Simulation summary

SnHgCuAgSe4 [I-4] was studied in r2SCAN+rVV10, where its ΔHf equals -0.28 eV atom⁻¹. InYO3 [Pnma] was studied in r2SCAN meta-GGA, where its ΔHf equals -2.82 eV atom⁻¹. BiSbTe [Pnma] was studied in r2SCAN+rVV10, where its ΔHf equals -0.09 eV atom⁻¹. BaCaAs2 [P-6m2] was studied in r2SCAN+rVV10, where its ΔHf equals -1.30 eV atom⁻¹. Cr3Se3S [Cm] was studied in r2SCAN meta-GGA, where its ΔHf equals -0.87 eV atom⁻¹. IrBaO4 [P-1] was studied in r2SCAN meta-GGA, where its ΔHf equals -1.58 eV atom⁻¹. SnCdAg2Te3S [Cm] was studied in r2SCAN+rVV10, where its ΔHf equals -0.26 eV atom⁻¹. Within r2SCAN+U, NiRbCl3 [P63/mmc] is found to have a ΔHf of -1.56 eV atom⁻¹. Within r2SCAN meta-GGA, SnHf3O8 [P2] is found to have a ΔHf of -3.29 eV atom⁻¹. Within r2SCAN meta-GGA, V2BiYO8 [I-4m2] is found to have a ΔHf of -2.70 eV atom⁻¹. NiYb2BaO5 [Immm] was studied in r2SCAN+U, where its ΔHf equals -2.89 eV atom⁻¹. Within r2SCAN+rVV10, LaSeCl [Pnma] is found to have a ΔHf of -2.61 eV atom⁻¹. MgLiAsO4 [Pnma] was studied in r2SCAN meta-GGA, where its ΔHf equals -2.18 eV atom⁻¹. InGaSnO5 [P2/m] was studied in r2SCAN meta-GGA, where its ΔHf equals -1.92 eV atom⁻¹. BaSi2S5 [Fd-3m] was studied in r2SCAN+rVV10, where its ΔHf equals -1.29 eV atom⁻¹. Within r2SCAN+rVV10, AgGaSiSe4 [I-4] is found to have a ΔHf of -0.52 eV atom⁻¹. TlCsF3 [Fm-3m] was studied in r2SCAN meta-GGA, where its ΔHf equals -2.44 eV atom⁻¹. anorthite (Al2CaSi2O8) [P-1] was studied in r2SCAN meta-GGA, where its ΔHf equals -3.24 eV atom⁻¹. As measured, it has a formation enthalpy of -1009.2 kcal/mol (anorthite, 298 K). silinaite (NaLiSi2O5·2H2O) was studied in r2SCAN meta-GGA, where its ΔHf equals -2.09 eV atom⁻¹. SrMo2O12As2 [P21/c] was studied in r2SCAN meta-GGA, where its ΔHf equals -1.98 eV atom⁻¹. Ba2SrRuO6 [I4/m] was studied in r2SCAN meta-GGA, where its ΔHf equals -2.35 eV atom⁻¹. CuZrGeAs [P4/nmm] was studied in r2SCAN meta-GGA, where its ΔHf equals -0.66 eV atom⁻¹. AgBiOSe [P4/nmm] was studied in r2SCAN meta-GGA, where its ΔHf equals -0.71 eV atom⁻¹. AuCu3-type Pb3La was studied in r2SCAN meta-GGA, where its ΔHf equals -0.55 eV atom⁻¹. Measurements on it find a formation enthalpy of -49.18 kcal/mol (AuCu3 type, 298 K, DTA). PrCd3P3 [P63/mmc] was studied in r2SCAN meta-GGA, where its ΔHf equals -0.63 eV atom⁻¹. RhLaAs [I41md] was studied in r2SCAN meta-GGA, where its ΔHf equals -1.28 eV atom⁻¹. Within r2SCAN+rVV10, SrGe2F6 [C2/m] is found to have a ΔHf of -2.91 eV atom⁻¹. Within r2SCAN meta-GGA, ZrCuSiAs-type ZnLaAsO is found to have a ΔHf of -2.09 eV atom⁻¹. Within r2SCAN meta-GGA, Al4GaAgS8 [P-42m] is found to have a ΔHf of -1.06 eV atom⁻¹. Within r2SCAN meta-GGA, K4SrU3O12 [Im-3m] is found to have a ΔHf of -3.04 eV atom⁻¹. Within r2SCAN+rVV10, Sb2OSeS [C2/m] is found to have a ΔHf of -0.69 eV atom⁻¹. CrB-type NbB was studied in r2SCAN meta-GGA, where its ΔHf equals -0.85 eV atom⁻¹.